First-principles data

Task: estimate the ωB97X-D3(BJ) result for gaseous GeH3⁺ (singlet, cation of: germyl radical).
Answer: Ge Hirshfeld charge 0.86 e and Hirshfeld charge per H atom 0.05 e

Q: What does ωB97X-D3(BJ) give for gaseous GeCl3(NiPr2)⁺ (doublet, cation of: trichloro(diisopropylamino)germane)?
A: The Ge Hirshfeld charge is 0.49 e, the Hirshfeld charge per Cl atom is -0.04 e, the Hirshfeld charge on the diisopropylamido ligand is 0.59 e, the Ge Hirshfeld spin population is 0.03, the unpaired spin population on each chlorine from Hirshfeld analysis is 0.01 and the Hirshfeld spin population on the diisopropylamido ligand is 0.95.

Q: What does ωB97X-D3(BJ) give for gaseous GeF2I2⁻ (doublet, anion of: difluorodiiodogermane)?
A: The Ge Hirshfeld charge is 0.26 e, the Hirshfeld charge per F atom is -0.29 e, the Hirshfeld charge per I atom is -0.33 e, the Ge Hirshfeld spin population is 0.32, the unpaired spin population on each fluorine from Hirshfeld analysis is 0.03 and the unpaired spin population on each iodine from Hirshfeld analysis is 0.31.

Task: estimate the ωB97X-D3(BJ) result for gaseous GeCl3(NCO)⁺ (doublet, cation of: trichloro(isocyanato)germane).
Answer: Ge Hirshfeld charge 0.54 e, lowest net atomic charge on Cl from Hirshfeld population analysis 0.01 e, maximum Hirshfeld partial charge among the Cl atoms 0.03 e, Hirshfeld charge on the isocyanato ligand 0.39 e, Ge Hirshfeld spin population 0.02 and lowest integrated spin density on a single Cl atom (Hirshfeld partitioning) 0.00

Q: What does ωB97X-D3(BJ) give for gaseous GeH2(SiH3)⁻ (singlet, anion of: dihydrido(silyl)germanium)?
A: The Ge Hirshfeld charge is -0.36 e, the q_Hirshfeld of each terminal H on the central Ge is -0.14 e and the Hirshfeld group charge q(silyl) is -0.35 e.

Q: What does ωB97X-D3(BJ) give for gaseous GeF2(NH2)2⁺ (doublet, cation of: diaminodifluorogermane)?
A: The Ge Hirshfeld charge is 0.77 e, the Hirshfeld charge per F atom is -0.17 e, the lowest charge on any coordinated NH2 group from Hirshfeld population analysis is 0.08 e, the maximum Hirshfeld group charge q(NH2) of an individual amido ligand is 0.48 e, the Ge Hirshfeld spin population is 0.03 and the unpaired spin population on each fluorine from Hirshfeld analysis is 0.00.

Task: estimate the ωB97X-D3(BJ) result for gaseous GeF(OH)3⁺ (doublet, cation of: fluorotrihydroxygermane).
Answer: Ge Hirshfeld charge 0.84 e, F Hirshfeld charge -0.15 e, lowest Hirshfeld charge on a single hydroxo ligand -0.01 e, maximum Hirshfeld group charge q(OH) of an individual hydroxo ligand 0.16 e, Ge Hirshfeld spin population 0.00 and F Hirshfeld spin population 0.00

Q: What does ωB97X-D3(BJ) give for gaseous Ge(OMe)⁻ (triplet, anion of: methoxogermanium)?
A: The Ge Hirshfeld charge is -0.56 e, the q_Hirshfeld(OMe) is -0.44 e, the Ge Hirshfeld spin population is 1.81 and the Hirshfeld spin population of the methoxide ligand is 0.19.